aqueous oxidation of the Si-H bond of Si(OSiH3)2(SiH3)-H (a cluster model of silicon's native oxide) by H2O2 with F⁻, 3 additional explicit water molecules, 1 M preassociated etchant, stepwise oxidation / ωB97M-V/SMD//B3LYP-D4 (remark: this method missed its lab check) / Gibbs energy barrier at 25 °C (largest rise from the reactants or any minimum reached first): 89.2 kJ/mol / log10 of the Eyring rate per bond in s⁻¹ (25 °C, 1 mol/L of preassociated etchant): -2.8
Si–Si oxidation in Si(OH)₃–SiH₂SiH₃ (Si cluster model) by CH3COOOH(aq), with 3 extra water molecules treated explicitly, 1 mol L⁻¹ etchant, oxidation via a multistep mechanism / r2SCAN-D4/SMD//B3LYP-D4 (remark: this method missed its lab check) / Gibbs energy barrier at 25 °C (largest rise from the reactants or any minimum reached first): 55.7 kJ/mol / log10 of the Eyring rate per bond in s⁻¹ (25 °C, 1 mol/L of etchant): 3.0
cleavage of the Si–O bond by H₃PO₄ in water for the Si(OH)₃-OSi(OH)₃ cluster model of SiO₂, 1 further explicit water, etchant at 1 mol/L, a second alternative to the lowest path found, associative path / PBE0-D3(BJ)/SMD//B3LYP-D4 (remark: this method missed its lab check) / Gibbs energy barrier at 25 °C (largest rise from the reactants or any minimum reached first): 82.8 kJ/mol
cleavage of the Si–N bond of the silicon nitride cluster model SiF₃-NHSiH₃ by H₃PO₄ in aqueous solution, 1 more explicit water molecule(s), etchant 1 M, non-lowest associative channel / ωB97M-V/SMD//B3LYP-D4 (remark: this method missed its lab check; ωB97M-V's Si-N barriers are far below those from measured etch rates) / Gibbs energy barrier at 25 °C (largest rise from the reactants or any minimum reached first): 51.9 kJ/mol